Calculated properties

When trichloro(cyclopentadienyl)hafnium adsorbed on a full inhibitor layer of butanethiol (bound by BuSH → C4H9S* + ½ H2; 5.7 per nm²) on clean Ru(0001) (1.57 nm² cell, gas at 10 Pa) is calculated with transition-state theory on rev-vdW-DF2//r2SCAN+rVV10 (remark: not checked against measurements; with estimated vibrations), the log10 of the equilibrium site occupancy (fraction of sites) by the intact molecule at 250 °C, neglecting reactions is -10.6.

We ran HSE06 on r2SCAN geometries on a Zn atom (bonded to 5 O; 2.91 Å from the defect) at interstitial H (charge -1; as a hydroxyl; nearest metals Ga at 2.7 Å, In at 2.8 Å, In at 2.8 Å, Zn at 2.9 Å and In at 2.9 Å) in amorphous-phase InGaZnO<sub>4</sub> (remark: such values missed their lab check; a learned potential made the glass; it may ionize in a larger cell; metals trap two of the electrons, and in HSE06 such forms are almost never as stable as charge +1) and found that its ⁶⁷Zn NQCC (C_Q) is -25.2 MHz.

We ran r2SCAN meta-GGA on ideal flat Zr-terminated ZrAl(010) surface in the CrB-type phase, free of adsorbates (cut with its top layer 0.96 Å above the next (Al) layer, primitive surface cell) and found that its surface interlayer relaxation Δd<sub>12</sub>/d<sub>0</sub> (negative for contraction) is -20.4 %.

When the band of the twist of GeH2 bonded to Ge and Si (one mode per cell) at the reacting site after the step Ge2H6(g) → Ge2H5* + H* (at neighbouring atoms of two dimers in one row (bare Si and bare Si)) on clean Si(001)-2×1 (2.4 nm² cell) is calculated with rev-vdW-DF2 (remark: the product may have lower forms), the harmonic wavenumber is 584 cm-1.

We ran r2SCAN+rVV10 on the reaction N-H* + Ru(EtCp)2 → N-Ru(EtCp)* + EtCpH (Ru(EtCp)2 = bis(ethylcyclopentadienyl)ruthenium) at a full inhibitor layer of acetylacetone (enol) (bound by Hacac + NH2* → C5H7O2* + NH3; 3.4 per nm²), less one molecule per cell, on amorphous Si3N4 with 4.3 NH2 and 4.3 NH per nm² (1.16 nm² cell) (remark: one patch of a glass that a learned potential made; the slab has a lower form) and found that its transition-state Bader charge of the reacting N atom is -1.59 e, its transition-state Bader charge of the reacting H atom is 0.32 e, its transition-state Bader charge of the reacting Ru atom is 0.75 e and its transition-state Bader charge of the reacting C atom is -0.16 e.

When the band of the symmetric C-H stretch of CH2 bonded to C and N (one mode per cell) at the reacting site after the step O-H* + O-Hf(NEtMe)3* → (O)2Hf(NEtMe)2* + HNEtMe (earlier: Hf(NEtMe)4 binds at O-H and loses NEtMe as HNEtMe) on amorphous SiO<sub>2</sub> with 4.1 OH/nm² (1.5 nm² cell) is calculated with DFT (PBEsol) (remark: not checked against measurements; one small patch, and a learned potential made the glass; the product may have lower forms; rough, from few k-points), the sum of the two in-plane components of the infrared intensity per cell is 25 km/mol.

We ran r2SCAN meta-GGA on Y,Si-codoped polar orthorhombic (Pca2_1) HfO<sub>2</sub> with Y on 12.5% and Si on 6.25% of the cation sites and compensating vacancies on 3.12% of the O sites (stress-free, one quasi-random Hf26Y4Si2O62 cell, single domain, axis 1 the long one and 3 along the polarization as counted from fluorite) (remark: not checked against measurements; the polar phase is strongly distorted) and found that its elastic stiffness C<sub>11</sub> is 202 GPa, its elastic stiffness C<sub>22</sub> is 331 GPa, its elastic stiffness C<sub>33</sub> is 306 GPa, its elastic stiffness C<sub>23</sub> is 86 GPa, its elastic stiffness C<sub>13</sub> is 51 GPa and its elastic stiffness C<sub>12</sub> is 69 GPa.

We ran ωB97M-V//r2SCAN+rVV10 on the reaction Hf* + 4 F* + Hhfac(g) → Hf vacancy + HfF3(hfac)(g) + HF(g) at a top Hf atom (originally bonded to 5 F and 1 O) on am-HfO<sub>2</sub> with 6.7 F per nm² of surface (1.19 nm² cell) (remark: r2SCAN+rVV10 missed its lab check on which materials etch; one patch of a glass that a learned potential made; the surface is metastable, as it has a lower form) and found that its ΔE<sub>rxn</sub> per atom removed (overall reaction) is 4.31 eV.

When ZrO<sub>2</sub> in the tetragonal P42/nmc structure with Bi replacing 12.5% of the cations, charge-balanced by vacancies on 3.12% of the O sites (stress-free, one quasi-random Zr28Bi4O62 cell) is calculated with r2SCAN meta-GGA (remark: not checked against measurements), the shortest pseudocubic lattice parameter is 5.136 Å, the intermediate pseudo-cubic cell parameter is 5.147 Å and the pseudocubic long-axis length is 5.269 Å.

We ran r2SCAN+rVV10 on Co grown pseudomorphically on the clean MgO(100) surface (remark: this method missed its lab check on wetting; the reference is hcp Co, though this method puts fcc lower) and found that its incremental formation energy per atom of layer 1 vs. unstrained bulk metal (negative values indicate wetting) is 2.25 eV, its differential formation energy per atom of monolayer 2 (reference: unstrained bulk metal) is -0.53 eV, its differential formation energy per atom of monolayer 3 (reference: unstrained bulk metal) is 0.41 eV and its excess surface energy of the monolayer-covered substrate over the bare substrate, bulk-metal reference is 4.10 J m⁻².

When the gas-phase electron-impact dissociative ionization e + TiCl(NH<sub>3</sub>) → TiCl⁺ + NH<sub>3</sub> + 2e is calculated with B2GP-PLYP-D3(BJ)//ωB97X-D3(BJ) (remark: not checked against measurements; a ground state's spin is unsure), the thermodynamic threshold energy at 0 K is 8.05 eV.

When the reaction BuNH2 → C4H10N* + H* (by C-H scission; BuNH2 = butylamine) on clean Mo(110) (1.12 nm² cell, gas at 10 Pa) is calculated with transition-state theory on r2SCAN+rVV10 (remark: this method missed its lab check on sticking probabilities; assumes that the H is carried off), the log10(r<sub>net</sub> / s⁻¹) per site at 150 °C, competing reactions neglected is 4.5, the log10(r<sub>net</sub> / s⁻¹) per site at 250 °C, competing reactions neglected is 4.4, the log10(r<sub>net</sub> / s⁻¹) per site at 350 °C, competing reactions neglected is 4.4 and the log10(r<sub>net</sub> / s⁻¹) per site at 450 °C, competing reactions neglected is 4.4.

When the reaction B-O + HF → B-F + H-O of one molecule with one B-O bond in borosilicate glass with an atomic ratio B:Si = 4:15 (modeled as Si<sub>30</sub>B<sub>8</sub>O<sub>72</sub>) (at one 1.37 Å bond picked for a low transition state, with the attacked B bonded to 3 O, and the leaving O to 1 B and 1 Si at an angle of 124° to the bond, before the molecule comes) is calculated with r2SCAN+rVV10 (remark: the glass is a bond-switching model), the atoms-in-molecules (AIM) charge on the B undergoing attack is 2.43 e and the partial charge (Bader) on the leaving O is -1.62 e.

When the Au<sub>C</sub> defect in C [Fd-3m] (neutral, 3 unpaired electrons, 1e20 defects/cm³) is calculated with PBEsol (partly with r2SCAN force constants) + T-matrix and Boltzmann transport (remark: the same calculation in r2SCAN missed its lab check; leaves out scattering by the defect's spin or reorientation; from a small supercell, whose images affect the defect strongly), the relative reduction in κ<sub>ph</sub> (300 K) is 80 % and the defect contribution to the thermal resistivity at 300 K is 1.8 m K/kW.

We ran r2SCAN+SOC on MnP-type PtGe (r2SCAN structure, axes b < a < c) and found that its ρλ along the a axis at constant λ is 18.8 ×10⁻¹⁶ Ω m², its b-axis ρ₀λ figure of merit in the constant-mean-free-path approximation is 18.4 ×10⁻¹⁶ Ω m², its (ρ₀λ)_c, constant mean free path is 20.4 ×10⁻¹⁶ Ω m² and its ρλ product (constant mean free path, from the direction-averaged conductivity) is 19.2 ×10⁻¹⁶ Ω m².

We ran r2SCAN+rVV10 on a C atom (in C8H10O2Ru; bonded to O and Ru, and to 2 Ru and Al of the surface; one of 2 alike) of reacted tricarbonyl(2,3-dimethylbutadiene)ruthenium (split into C8H10O2Ru (on Al and Ru) and CO (on Ru)) on clean RuAl(110) surface (coverage 1.00 per nm²) (remark: other products may be lower) and found that its d(C–O) is 1.24 Å, its d(C–Ru) is 2.01 Å, its min. C-Ru bond length (to surface) is 2.12 Å, its longest C–Ru bond length to the surface is 2.29 Å, its bond length between adsorbate C and surface Al is 2.28 Å and its height z (z = 0 at the top heavy atom of the adsorbate-free surface) is 1.7 Å.